{"formula": "β-Si3N4", "case": "V_N-Hf_Si associate, N site type: 3 × Si at mean 1.73 Å, spin polarization 0 μB at q = +3 and 1 μB at q = +2, metastable minimum used for q = +2", "xc": "HISS", "remark": "one charge is never the lowest (negative U); one vibration describes it poorly; such values missed their lab check", "Huang–Rhys factor S for relaxation in charge state +3 from the geometry of charge state +2": 49, "effective phonon energy at charge +3, +3/+2 configuration coordinate [meV]": 30, "Huang–Rhys factor S for relaxation in charge state +2 from the geometry of charge state +3": 37, "effective phonon energy at charge +2, +3/+2 configuration coordinate [meV]": 43, "free-to-bound emission linewidth at 0 K (electron capture in charge state +3) [eV]": 0.51}
{"formula": "rhombohedral LaAlO3", "sg": "R-3c", "case": "N_O-Mg_Al associate, defect charge of +2", "xc": "r²SCAN", "remark": "such values missed their lab check", "ΔEB(O 1s) w.r.t. perfect bulk (initial-state approx., 1 atom, 2.3 Å from defect center) [eV]": -0.11, "initial-state O 1s BE shift vs. pristine bulk (one atom at 2.4 Å from the defect center, lower-valued of 2 distinct environments there) [eV]": 0.02, "O 1s BE shift vs. defect-free bulk in the initial-state approximation (single atom 2.4 Å from the defect centre, higher-valued of 2 environments at this distance) [eV]": 2.83, "ΔEB(O 1s) w.r.t. perfect bulk (initial-state approx., 1 atom, 2.5 Å from defect center) [eV]": 0.09, "ΔEB(O 1s) w.r.t. perfect bulk (initial-state approx., 1 atom, 2.6 Å from defect center) [eV]": 0.07, "ΔEB(O 1s) w.r.t. perfect bulk (initial-state approx., 1 atom, 2.8 Å from defect center) [eV]": 2.77}
{"formula": "alpha-quartz SiO2", "case": "Na_i-Ge_Si associate, spin-polarized, total moment 0 μB at charge state +1 and 1 μB at charge state 0, not the lowest-energy structure but a metastable one at charge state 0", "xc": "r²SCAN", "remark": "one charge is never the lowest (negative U); this method missed its lab check", "charge-state transition level (1+/0) referenced to the VBM [eV]": 5.04, "charge-state transition level (1+/0) under the CBM [eV]": 1.56}
{"formula": "bare bixbyite In2O3(111)", "case": "surface In atom (bonded to 5 O, and to F of the adsorbate; 1.0 Å below the adsorbate-free surface's top heavy atom; one of 4 alike) beside reacted NF3 (split into NO (with O from the slab, on O) and 3 × F (on In)), coverage 0.56 per nm²", "xc": "HSE06 ΔSCF on r2SCAN+rVV10 geometries", "remark": "its lab check passed, but had no case like this; other products may be lower", "ΔEB(In 3d5/2) relative to the substrate line [eV]": 0.36}
{"formula": "SiH2I2* scission to SiHI2* + H* on Si-terminated CoSi2 (111) precovered by 3.4 C5H4Et (EtCp) nm⁻²", "case": "A = 1.49 nm²", "xc": "rev-vdW-DF2", "remark": "the layer has a lower arrangement that the search missed; the barrier may be too low, as DFT didn't follow the whole path", "transition-state Si–H bond length for the bond being broken [angstrom]": 2.17, "rigid-slab imaginary frequency at the first-order saddle point, given as a positive number [1/cm]": 162, "q_ads(TS), net Bader charge [e]": -0.64, "zero-point vibrational energy correction to the forward reaction barrier [eV]": -0.13}
{"formula": "bare Ge(100) in the p(2×2) buckled-dimer reconstruction", "case": "C atom (in C4H10AlO; bonded to 3 H and C; one of 2 alike) of the adsorbed product of the step AlMe2(OiPr) → AlMe(OiPr)* + Me*, adsorbed at a surface density of 0.78 × 10¹⁴ per cm²", "xc": "r2SCAN on r2SCAN+rVV10 geometries", "remark": "the product may have lower forms", "C Bader charge (ground state) [e]": 0.01, "Q_Bader of C (final state, incl. core-hole charge) [e]": -1.13, "adsorbate Bader electron gain in the core-hole state (overstates charge transfer)": 0.18, "initial-state ΔBE(C 1s) range across like atoms (max − min) [eV]": 0.30}
{"formula": "otherwise H-passivated Ge(001)-2×1 surface", "case": "reaction SnH4(g) → SnH3* + H* (dissociative adsorption; SnH3 goes to the Sn atom and H to the Ge atom) at the two atoms of one dimer (bare Ge and bare Sn), surface supercell of 2.56 nm²", "xc": "r2SCAN+rVV10", "remark": "not checked against measurements", "binding energy before reaction (negative if bound) [eV]": -0.55, "product energy referenced to the separated reactants, at the energetically preferred site found [eV]": -1.85}
{"formula": "additional iridium atom in the amorphous Ga2O3 matrix", "case": "q = +3, midgap Fermi level, mean over the most stable site in each supercell", "xc": "DD-PBE0 on r2SCAN geometries", "remark": "not checked against measurements; a learned potential made the glass; the glass settled further in some cells", "incorporation energy relative to an isolated Ir atom [eV]": -6.41}